First-principles data

Compound & Space group & Case & Method & Remark & Result & expt. \\
\hline
rhombohedral ordered Sn$_{0.4}$Si$_{0.2}$Ge$_{0.4}$ & No. 160 & - & LDA & - & density of states N(E) averaged over approximately E$_{F}$ ± 0.2 eV 0.087 states/eV per atom & - \\
monoclinic BiScO$_{3}$ & No. 9 & (001)-plane biaxial strain: +3%, cell clamped out of plane & HSE & - & computed VBM–CBM gap 4.19 eV & - \\
monoclinic ScAs$_{3}$Se$_{4}$Te$_{2}$ & No. 8 & - & LDA & doubtful: it includes the strain energy of another functional's geometry & enthalpy of formation -0.40 eV atom⁻¹ & - \\
tetragonal PdPt$_{2}$Cr & No. 123 & - & LDA+SOC & - & density of states N(E) averaged over approximately E$_{F}$ ± 0.2 eV 1.271 states/eV per atom; maximum local spin moment 2.550 Bohr magnetons; max. abs. orbital moment on a single atom 0.065 Bohr magnetons & - \\
LiCo2GaO4 & I-42m & - & WC & doubtful: it includes the strain energy of another functional's geometry & enthalpy of formation -1.34 eV atom⁻¹ & - \\
tetragonal Zn$_{3}$Ag$_{2}$Ni & No. 123 & - & GGA-PBEsol & without LO-TO splitting & highest phonon wavenumber at q = 0 (without LO–TO splitting) 224 cm^-1 & - \\
LaIrZn & P-6m2 & - & HSE & - & density of states N(E) averaged over approximately E$_{F}$ ± 0.2 eV 0.398 states/eV per atom; avg. Fermi velocity v$_{F}$ 5.012 10⁵ m/s; second-order elastic constant C$_{11}$ 124.9 GPa; second-order elastic constant C$_{12}$ 147.5 GPa; second-order elastic constant C$_{13}$ 61.77 GPa; second-order elastic constant C$_{33}$ 109.7 GPa & - \\
tetragonal ordered Cs$_{0.5}$Rb$_{0.5}$KS & No. 99 & - & r²SCAN & - & crystal density 2.853 g cm⁻³; mean distance to the closest neighbouring atom 3.208 Å; lattice parameter a 5.064 Å; unit-cell parameter c 8.185 Å; average distance from the K site to its 4 nearest neighbors 3.144 Å & - \\
orthorhombic ordered ScMg$_{0.25}$Zn$_{0.75}$Sn & No. 44 & - & HSE & - & cell volume per atom 20.5 Å³ per atom & - \\
cubic SnCa$_{3}$Te$_{4}$ & No. 221 & - & r²SCAN & doubtful: the cell and its end members may not have kept one structure & enthalpy of mixing ΔH$_{mix}$ from the Fm$\bar{3}$m end members SnTe and CaTe 16.17 meV atom⁻¹ & - \\
tetragonal CuSrAsF & No. 129 & - & HSEsol & - & cell volume per atom 17.6 Å³ per atom & - \\
orthorhombic GaV & No. 63 & ε$_{biax}$ = +0.75% in the (001) plane & r²SCAN & - & density of states N(E) averaged over approximately E$_{F}$ ± 0.2 eV 0.488 states/eV per atom; avg. Fermi velocity v$_{F}$ 2.967 10⁵ m/s; strain energy per atom 1.067 meV atom⁻¹; mean in-plane normal stress in the tension-positive convention 1.574 GPa & - \\
rhombohedral ordered Cd$_{0.25}$Mg$_{0.75}$S$_{0.25}$Te$_{0.75}$ & No. 160 & - & r2SCAN+rVV10 & - & cell volume per atom 30.7 Å³ per atom & - \\
rhombohedral NbBiBa$_{2}$O$_{6}$ & No. 148 & ε$_{biax}$ = -2% in the (0001) plane & r²SCAN & without LO-TO splitting & highest phonon wavenumber at q = 0 (without LO–TO splitting) 777 cm^-1 & - \\
orthorhombic Al$_{2}$SrTe$_{2}$Se$_{2}$ & No. 30 & - & GGA-PBEsol & without LO-TO splitting & highest phonon wavenumber at q = 0 (without LO–TO splitting) 400 cm^-1 & - \\
trigonal ordered Sn$_{0.25}$Ge$_{0.125}$Si$_{0.625}$ & No. 156 & - & GGA-PBEsol & - & cell volume per atom 23.6 Å³ per atom & - \\
Ba2HfTaO6 & Fm-3m & - & r²SCAN & - & crystal density 8.585 g cm⁻³; mean distance to the closest neighbouring atom 2.216 Å; lattice parameter a 8.266 Å; average distance from the Hf site to its 6 nearest neighbors 2.102 Å & - \\
tetragonal AgLaSr$_{2}$F$_{8}$ & No. 139 & - & RS-DDH & - & computed VBM–CBM gap 7.92 eV & - \\
hexagonal Co$_{5}$W & No. 189 & - & GGA-PBEsol & - & wavenumber of the lowest-lying optical phonon at the Brillouin zone centre (negative if imaginary) 153.7 cm^-1 & - \\
orthorhombic NiPtCoMn & No. 47 & ε$_{biax}$ = -1.5% in the (001) plane & r2SCAN+SOC & - & density of states N(E) averaged over approximately E$_{F}$ ± 0.2 eV 0.546 states/eV per atom; maximum local spin moment 3.765 Bohr magnetons; max. abs. orbital moment on a single atom 0.067 Bohr magnetons & - \\
zinc-blende indium monoantimonide & - & under uniaxial strain of +2% in the [110] direction, other dimensions fixed & HSE & - & computed VBM–CBM gap 0.18 eV & unstrained InSb (F-43m): band gap = 0.17 eV (298 K) \\
orthorhombic Cd$_{2}$SrO$_{3}$ & No. 65 & - & LDA & - & density of states N(E) averaged over approximately E$_{F}$ ± 0.2 eV 0.146 states/eV per atom & - \\
orthorhombic ordered Ta$_{0.5}$Nb$_{0.5}$As$_{0.5}$P$_{0.5}$ & No. 25 & - & PET-OMAD-S (machine-learned potential) & - & enthalpy of formation -0.86 eV atom⁻¹ & - \\
monoclinic GaFe$_{2}$C & No. 12 & - & LDA & not the ground state & density of states N(E) averaged over approximately E$_{F}$ ± 0.2 eV 0.872 states/eV per atom; avg. Fermi velocity v$_{F}$ 1.577 10⁵ m/s; spin polarization around the Fermi energy -38.64 %; maximum local spin moment 0.914 Bohr magnetons & - \\